{"compound": "β-trisilicon tetranitride", "space_group": "P63/m", "system": "(H_i + B_Si) complex, spin state with total moment 1 μB for defect charge -1 and 0 μB for defect charge -2, metastable form of the defect at charge -2", "method": "DD-r²SCAN", "remark": "one charge is never the lowest (negative U); it has rearranged away from the named sites; the pair isn't bound at some charges", "generalised configuration coordinate offset ΔQ between the -1 and -2 charge states [amu^½ Å]": 2.92, "largest single-atom relaxation between charge states -1 and -2 [angstrom]": 0.84}
{"compound": "4H-carborundum", "system": "Os_Si center, at the h site of Si, total magnetic moment 0 μ_B for q = 0 and 1 μ_B for q = -1", "method": "hybrid DFT (HSE06)", "generalised configuration coordinate offset ΔQ between the 0 and -1 charge states [amu^½ Å]": 0.50, "largest single-atom relaxation between charge states 0 and -1 [angstrom]": 0.05}
{"compound": "monoclinic hafnium(IV) oxide", "system": "Se_O center, O sublattice position coordinated by 3 Hf atoms, mean separation 2.08 Å, total spin magnetization 0 μB (charge state 0), 1 μB (charge state -1)", "method": "HISS", "generalised configuration coordinate offset ΔQ between the 0 and -1 charge states [amu^½ Å]": 2.52, "largest single-atom relaxation between charge states 0 and -1 [angstrom]": 0.18}
{"compound": "diamond cubic elemental silicon", "space_group": "Fd-3m", "system": "Fe_Si center, overall spin moment 3 μB when the defect charge is +1, 4 μB when it is 0", "method": "hybrid DFT (HSE06)", "remark": "the spin is unsure", "generalised configuration coordinate offset ΔQ between the +1 and 0 charge states [amu^½ Å]": 1.34, "largest single-atom relaxation between charge states +1 and 0 [angstrom]": 0.08}
{"compound": "α-aluminum(III) oxide", "space_group": "R-3c", "system": "Pd_Al center, overall spin moment 1 μB when the defect charge is -2, 0 μB when it is -3", "method": "hybrid DFT (HSE06)", "generalised configuration coordinate offset ΔQ between the -2 and -3 charge states [amu^½ Å]": 6.42, "largest single-atom relaxation between charge states -2 and -3 [angstrom]": 0.59}
{"compound": "wurtzite GaN", "space_group": "P63mc", "system": "interstitial F, net spin 1 μB at charge 0 and 0 μB at charge -1", "method": "DFT (r2SCAN)", "remark": "one charge is never the lowest (negative U)", "generalised configuration coordinate offset ΔQ between the 0 and -1 charge states [amu^½ Å]": 5.56, "largest single-atom relaxation between charge states 0 and -1 [angstrom]": 0.53}
{"compound": "monoclinic indium gallium zinc oxide (InGaZnO4)", "space_group": "P2/m", "system": "(Va_In + Li_Zn) complex, ordered-cation cell, In site, coordination number 6 (O), d_avg = 2.19 Å, M = 2 μB (q = 0), M = 1 μB (q = -1)", "method": "hybrid DFT (HSE06)", "remark": "the same atoms are lower as another defect", "generalised configuration coordinate offset ΔQ between the 0 and -1 charge states [amu^½ Å]": 3.00, "largest single-atom relaxation between charge states 0 and -1 [angstrom]": 0.20}
{"compound": "α-quartz silicon(IV) oxide", "space_group": "P3221", "system": "Nb_Si center, overall spin moment 1 μB when the defect charge is 0, 2 μB when it is -1", "method": "HISS", "generalised configuration coordinate offset ΔQ between the 0 and -1 charge states [amu^½ Å]": 2.79, "largest single-atom relaxation between charge states 0 and -1 [angstrom]": 0.27}